Compound, Space group, Case, Method, Remark, Result
Fe2Ir(110), C2/m, 5.3-Å-thick slab, r²SCAN, -, N(E) within ~0.2 eV of E_F 0.710 states/eV per atom; spin polarization ratio near the Fermi energy -44.98 %; maximum local spin moment 3.285 μ_B
HfTaN(100), P4/nmm, 8.2-Å-thick slab, PBEsol, -, N(E) within ~0.2 eV of E_F 0.704 states/eV per atom
Mg6AuZn(100), I4/mmm, 6.8-Å-thick slab, PBEsol, -, N(E) within ~0.2 eV of E_F 0.404 states/eV per atom
BiTeSe4, P2/m, "2D sheet, thickness 1 layer", r²SCAN, -, N(E) within ~0.2 eV of E_F 0.538 states/eV per atom
Sr2PdZn(11-20), R3m, 6.6-Å-thick slab, r2SCAN+SOC, -, N(E) within ~0.2 eV of E_F 0.598 states/eV per atom
Ni3Au2In2(0001), R-3m, 6.7-Å-thick slab, r²SCAN, doubtful, N(E) within ~0.2 eV of E_F 0.539 states/eV per atom
SrPtAl2(11-20), R-3m, 6.5-Å-thick slab, PBEsol, doubtful, N(E) within ~0.2 eV of E_F 0.864 states/eV per atom
MoNi2(10-11), P6/mmm, 10.2-Å-thick slab, r²SCAN, -, N(E) within ~0.2 eV of E_F 0.945 states/eV per atom
Nb3Al8(100), C2/m, 9.2-Å-thick slab, PBEsol, -, N(E) within ~0.2 eV of E_F 0.500 states/eV per atom
CuSnSb(11-20), P3m1, 6.1-Å-thick slab, LDA, doubtful, N(E) within ~0.2 eV of E_F 0.363 states/eV per atom
TaWMo2P4(11-20), P3m1, 8.1-Å-thick slab, PBEsol, -, N(E) within ~0.2 eV of E_F 0.802 states/eV per atom
SrRuIrGa2(100), I-4m2, 12.7-Å-thick slab, HSE03, -, N(E) within ~0.2 eV of E_F 0.477 states/eV per atom
Zr3Zn4In2(110), C2/m, 7.9-Å-thick slab, PBEsol, -, N(E) within ~0.2 eV of E_F 0.902 states/eV per atom
MgGa2Al2(100), I4/mmm, 10.3-Å-thick slab, rMS-RPBEl, doubtful, N(E) within ~0.2 eV of E_F 0.380 states/eV per atom
RhCuSe4(100), P2/m, 19.2-Å-thick slab, r2SCAN+SOC, -, N(E) within ~0.2 eV of E_F 0.441 states/eV per atom
BaSr2Ga2Si2, Immm, "(010) surface, 12.1 Å film", r²SCAN, -, N(E) within ~0.2 eV of E_F 0.490 states/eV per atom